DFT results

Task: estimate the r2SCAN result for Si migration by the interstitial mechanism in zinc-blende GaP (F-43m) (path: the lowest for long-range travel, charge 0) (remark: a rival form or path lies close; not checked against measurements).
Answer: migration volume (positive if pressure raises the barrier) -5.7 Å3, dE_m/dε for in-plane biaxial strain, (001) plane (ε > 0 in tension, min. over orientations) 19 meV/%, highest slope of migration energy vs. tensile biaxial strain in the (001) plane among hop orientations 71 meV/%, lower limit over orientations of the slope of hopping barrier versus tensile strain, uniaxial loading along [110] -5 meV/% and max. dE_m/dε over orientations (uniaxial stress ∥ [110], tensile ε > 0) 53 meV/%

Q: What does rev-vdW-DF2//r2SCAN+rVV10 give for the removal of one surface atom as SiCl4(g) on Si(111), each top Si atom capped by one Cl, after adsorption of 6.9 Cl nm⁻² (1.15 nm² supercell) (remark: not checked against measurements; a rebuilt layer, which a real surface needn't reach; an upper bound)?
A: The lowest removal energy found among the sites, with any ligands supplied by the surface is 0.84 eV.

Q: What does r2SCAN give for As-doped SnO2 (P42/mnm, 6.25% of Sn sites substituted, 1.7×10²¹ cm⁻³) (periodic neutral impurities, r2SCAN lattice of the undoped host, spin-orbit coupling neglected) (remark: not checked against measurements)?
A: The dopant-induced shift of the lowest CBM sublevel is -0.494 eV, the fraction of conduction-band-edge spectral weight in the lowest of the split levels is 87 %, the conduction band edge shift ΔEc on doping (second-lowest split level) is 2.058 eV and the unfolding weight of the second CBM sublevel in order of increasing energy is 11 %.

Task: estimate the r2SCAN+rVV10 result for the band of the Hf-O stretch of O bonded to Hf and Si (mixed with the skeletal bend at Si bonded to three C and O; one mode per cell) at the reacting site after the step O-H* + SiMe3Cl → O-SiMe3* + HCl on hydroxylated (-111) face of monoclinic-phase HfO2 with singly coordinated OH at 2.3 nm⁻² and bridging OH at 2.3 nm⁻² (1.3 nm² surface cell) (remark: such values missed their lab check in r2SCAN+rVV10; the product may have lower forms; less sure, as it couples to atoms that were held).
Answer: band position (harmonic approximation) 426 cm⁻¹ and harmonic frequency with H replaced by D 402 cm⁻¹

Task: estimate the a mean-field microkinetic model on r2SCAN+rVV10//rev-vdW-DF2 (worse than guessing on published processes) result for the Si-terminated TiSi2(111) surface (C54 structure) dosed in turn with TiF4, Si2Cl6 and H2 during thermal ALD of TiSi2 (doses: 10 Pa for 2 s then 100 Pa for 10 s then 100 Pa for 10 s, with 5 s purges) (remark: this model missed its lab check; some by-products' volatility is assumed; saturation is unsure, as dense layers rebuild the surface; no growth of TiSi2; that may be false, as this functional puts deposition too far uphill; not yet steady).
Answer: net growth per cycle (GPC) of Si at 100 °C 0.0096 atoms/nm² and net growth per cycle (GPC) of Ti at 100 °C 0.010 atoms/nm²

Q: What does HSE06 (partly with r2SCAN force constants) + T-matrix and Boltzmann transport give for In on C's site in 3C-SiC (F-43m) (charge +2, 3 unpaired electrons, no free-carrier scattering, 1e20 defects/cm³) (remark: the same calculation in r2SCAN missed its lab check on dopants that give free carriers; the defect's scattering is probably a little low; leaves out scattering by the defect's spin or reorientation; from a small supercell, whose images affect the defect strongly)?
A: The mean inverse phonon lifetime at 2 THz from defect-induced force-constant changes alone is 0.27 ns⁻¹, the mean inverse phonon lifetime at 3 THz from defect-induced force-constant changes alone is 1.5 ns⁻¹, the mean inverse phonon lifetime at 4 THz from defect-induced force-constant changes alone is 7.3 ns⁻¹, the mean inverse phonon lifetime at 6 THz from defect-induced force-constant changes alone is 220 ns⁻¹, the mean inverse phonon lifetime at 8 THz from defect-induced force-constant changes alone is 160 ns⁻¹ and the mean inverse phonon lifetime at 12 THz from defect-induced force-constant changes alone is 130 ns⁻¹.

Task: estimate the r2SCAN molecular dynamics result for the oxygen recoil atom in magnesia (Fm-3m) (primary knock-on atom with 6 bonds to magnesium, 0 K simulation cell of 184 atoms, launched roughly 3° off [211] and 33° from head-on toward a bonded neighbor, launch line passing 1.1 Å from the magnesium atom 1.8 Å ahead) (remark: this method missed its lab check in oxides; the pseudopotentials are a few % off in the closest collision; from the kinematics of one head-on collision with a free atom).
Answer: minimum incident H ion energy to transfer the threshold displacement energy (any surviving defect) 317 eV, minimum incident He ion energy to transfer the threshold displacement energy (any surviving defect) 111 eV, minimum incident B ion energy to transfer the threshold displacement energy (any surviving defect) 73.6 eV, minimum incident F ion energy to transfer the threshold displacement energy (any surviving defect) 71.3 eV, minimum incident Ar ion energy to transfer the threshold displacement energy (any surviving defect) 86.7 eV and minimum incident As ion energy to transfer the threshold displacement energy (any surviving defect) 122 eV

Task: estimate the transition-state theory on r2SCAN+rVV10 result for the reaction O-[C4H12NSi]* + Ti(NMe2)4 → O-Ti(NMe2)3* + [C4H12NSi]NMe2 (Ti(NMe2)4 = tetrakis(dimethylamido)titanium) at a full inhibitor layer of bis(dimethylamino)dimethylsilane (bound by SiMe2(NMe2)2 + H* → SiC4H12N* + C2H7N; 2.1 per nm²) on a-SiO2 slab with 4.1 surface OH per nm² (1.45 nm² surface unit cell, gas-phase pressure of 10 Pa) (remark: not checked against measurements; an unconfirmed saddle; one patch of a glass that a learned potential made; the slab has a lower form; with estimated vibrations).
Answer: log10 of the site-normalised net rate (s⁻¹) at 150 °C, parallel reactions not considered -23.2, log10 of the site-normalised net rate (s⁻¹) at 250 °C, parallel reactions not considered -19.5 and log10 of the site-normalised net rate (s⁻¹) at 350 °C, parallel reactions not considered -16.9

Q: What does B2GP-PLYP-D3(BJ)//ωB97X-D3(BJ) give for the gas-phase dissociation GeMe(OMe)3 → Ge(OMe)3 + CH3 (remark: not checked against measurements)?
A: The BDE(0 K) is 3.41 eV.

Task: estimate the r2SCAN+rVV10 result for EtSH adsorbed on fluorinated bixbyite In2O3(111), with 3.4 bridging F per nm² (coverage 0.56 × 10¹⁴ cm⁻², molecular state).
Answer: distortion energy of the surface on adsorption 0.18 eV, E(adsorbate in adsorbed geometry) − E(relaxed free adsorbate) 0.05 eV, adsorbate-slab interaction energy, excluding deformation energies -1.41 eV and Ec^nl contribution to E_ads -0.29 eV

Q: What does r2SCAN + Boltzmann transport give for P21/m AuAl(010) with one adsorbed H atom per cell (160 Å² surface cell, cell with β = 92°) (remark: this method missed its lab check on pure metals; a wider cell would probably scatter more)?
A: The 1 - p (0 for a specular surface) is 0.319, the excess resistivity × film thickness per surface, thick-film limit, mean over current directions is 6.53 μΩ cm nm, the resistivity size-effect coefficient per surface, Δρ × t, thick-film limit, transport along [100] is 9.01 μΩ cm nm, the added resistivity times thickness per surface of a thick film (current perpendicular to [100]) is 4.04 μΩ cm nm, the effective diffuse-scattering area per defect is 13.8 Å² and the ρt (defective) − ρt (clean), scaled to an areal defect density of 1 nm⁻² is 2.82 μΩ cm nm.

Task: estimate the HSE06 (relaxed in HSE06) result for an interstitial O2 molecule in amorphous In-Ga-Zn oxide (In:Ga:Zn = 3:1:1) (at a site beside a void where it rests at charge 0 as a triplet O2 molecule, with O bonded to no metal, and O bonded to In at 2.61 Å) (remark: a learned potential made the glass; not checked against measurements, and a related check on crystals missed; one site in one model).
Answer: effective electron correlation energy (U) 0.51 eV